Computed values

r2SCAN+rVV10 run on amorphous SiO2 with 2.1 OSiMe3 and 2.1 OH per nm², etch step (*O)3Si(OSi(CH3)3) + HF(g) + HF(g) → (*O)2SiF(OSi(CH3)3) + *OH + HF(g) (HF breaking the Si-O back bond, with a second HF as the proton's relay), at the Si that starts bonded to O at 1.60, O at 1.60, O at 1.66 and O at 1.66 Å, whose 1.66 Å bond breaks, 1.45 nm² cell (remark: one patch of a glass that a learned potential made; one site of one small amorphous model; the reference surface relaxed to a lower form) finished: Si-F distance at the transition state (a bond that the reaction forms) = 1.97 Å, F-H distance at the transition state (a bond that the reaction forms) = 1.14 Å, O-H distance at the transition state (a bond that the reaction forms) = 1.11 Å, transition-state F-H bond length, shorter of the two bonds broken = 1.14 angstrom, F-H bond length at the saddle point, longer of two broken bonds = 1.26 angstrom, silicon–oxygen separation in the transition state for the bond that breaks = 1.81 angstrom
r2SCAN+rVV10 run on amorphous Si₂N₂O surface with 1.7 NH₂/nm², 3.4 OH/nm² and 3.4 NH/nm², etch step (*N)(*O)2SiF + HF(g) → (*N)(*O)SiF2 + *OH (HF breaking the Si-O back bond), at the Si initially bonded to F (1.59 Å), O (1.62 Å), O (1.62 Å) and N (1.70 Å), breaking its 1.62 Å bond, 1.18 nm² cell (remark: one patch of a glass that a learned potential made; one site of one small amorphous model; the surface is metastable, as it has a lower form) finished: Si-F distance at the transition state (a bond that the reaction forms) = 2.12 Å, O-H distance at the transition state (a bond that the reaction forms) = 1.05 Å, fluorine–hydrogen separation in the transition state for the bond that breaks = 1.40 angstrom, silicon–oxygen separation in the transition state for the bond that breaks = 1.73 angstrom, lower bound on the imaginary frequency of the transition state = 397 cm^-1